{"compound": "Na₂CdSn₃O₈", "space_group": "R-3m", "method": "HSE06", "magnetic moment [μB/atom]": 0.00}
{"compound": "GaTiTaO6", "space_group": "P42nm", "method": "r2SCANh", "magnetic moment [μB/atom]": 0.00}
{"compound": "Rb₂PbCl₆ (rubidium hexachloroplumbate(IV))", "space_group": "Fm-3m", "method": "r²SCAN", "magnetic moment [μB/atom]": 0.00}
{"compound": "Ba₃Lu₂O₅Te", "space_group": "P4/mmm", "method": "r²SCAN", "magnetic moment [μB/atom]": 0.00}
{"compound": "Pd4AuIn3", "space_group": "P4/mmm", "method": "r2SCAN+rVV10", "magnetic moment [μB/atom]": 0.00}
{"compound": "ordered Mg₀.₈Zn₀.₂Se", "space_group": "Cmc2₁", "method": "r2SCAN+rVV10", "magnetic moment [μB/atom]": 0.00}
{"compound": "Ruddlesden–Popper K₂SrTa₂O₇", "method": "HSE06", "magnetic moment [μB/atom]": 0.00}
{"compound": "TaIr₄Al₃", "space_group": "P4/mmm", "method": "r²SCAN", "magnetic moment [μB/atom]": 0.00}
{"compound": "AgZn2AlTe4", "space_group": "I-42m", "method": "r2SCAN+rVV10", "magnetic moment [μB/atom]": 0.00}
{"compound": "MgIn2SnAs4", "space_group": "I-42m", "method": "r2SCAN+rVV10", "magnetic moment [μB/atom]": 0.00}
{"compound": "LaNi5Ge2", "space_group": "Immm", "method": "r²SCAN", "magnetic moment [μB/atom]": 0.00}
{"compound": "In₂F₃", "space_group": "C2/m", "method": "r²SCAN", "magnetic moment [μB/atom]": 0.00}